DFT results

SrSnN2 (I-42d, no. 122) by PET-OMat-S+D3(BJ) (machine-learned potential) -> atomic volume 17.0 A^3/atom
SbAsOS2 (Cmc21) by rVV10 -> density 4.187 g/cm3, mean nearest-neighbour distance 2.233 Å, cell parameter a 3.762 Å, unit cell dimension b 13.98 Å, c-axis lattice parameter 8.347 Å, mean As NN distance 1.774 Å
Zn2CdTeO6 (R3) by SevenNet-l3i5+D3(BJ) (machine-learned potential) -> atomic volume 11.9 A^3/atom
Sr2NF (R-3m, no. 166) by DFT-r2SCAN -> atomic volume 18.9 A^3/atom
Ag2RhO2F (P-3m1) by SOGGA11 -> atomic volume 13.5 A^3/atom
Mg6InAl (P4/mmm, no. 123) by DFT-PBEsol -> room-temperature resistivity 6.0 uOhm cm
ZrVSn (P4/nmm, no. 129) by DFT-PBEsol -> atomic volume 19.0 A^3/atom
Zn4SSe2Te (Pmm2, no. 25), +2.4% shear strain between [100] and [010] by PET-MAD-S 1.6 (machine-learned potential) -> lowest zone-centre optic mode frequency (negative when imaginary) 55.58 cm^-1